Simulation summary

optPBE-vdW run on Y2Rh3Cu (R-3m), Cu-site Ag, 1 of 4 replaced (remark: doubtful: it includes the strain energy of another functional's geometry) finished: substitution energy E_sub = 0.56 eV
MACE-MPA-0 (machine-learned potential) run on inverse Heusler Fe2CoGe, Ge-site Ti, 1 of 8 replaced finished: substitution energy E_sub = -0.42 eV
PET-MAD-S 1.6 (machine-learned potential) run on Li2SrAg2P2 (R-3m), P-site S, 1 of 8 replaced finished: substitution energy E_sub = -0.71 eV
DFT-PBEsol run on B20 nickel monosilicide, Si-site vanadium, 1 of 16 replaced finished: substitution energy E_sub = -0.01 eV
N12 run on In6GaAs7 (P1), As-site Te (site 3 of 4), 1 of 14 replaced (remark: doubtful) finished: substitution energy E_sub = 0.34 eV
DFT-PBEsol run on L12 TaCo3 (Pm-3m), Ta-site Sn, 1 of 8 replaced finished: substitution energy E_sub = 1.54 eV
r²SCAN+D4 run on Mg2TeCl2 (R-3m), Sb substituting for Te, 1 in 7 finished: substitution energy E_sub = 1.90 eV
SCAN+rVV10 run on palladium(II) selenide (P4_2/m), Pd-site Zr (site 2 of 3), 1 of 16 replaced (remark: doubtful: it includes the strain energy of another functional's geometry) finished: substitution energy E_sub = -1.98 eV
DFT-r2SCAN run on D019 MoCo3, Co-site vanadium, 1 of 18 replaced finished: substitution energy E_sub = 0.03 eV
DFT-r2SCAN run on pyrochlore yttrium iridate, Ir-site Sb, 1 of 8 replaced (remark: doubtful: two programs disagree under PBEsol) finished: substitution energy E_sub = -2.39 eV
DFT-r2SCAN run on YRhBC (P4/nmm), C-site Si, 1 of 8 replaced (remark: doubtful) finished: substitution energy E_sub = 0.25 eV
DFT (LDA) run on CsKAgSb (P2_1/m), Sb-site Bi, 1 of 8 replaced (remark: doubtful: it includes the strain energy of another functional's geometry) finished: substitution energy E_sub = 0.30 eV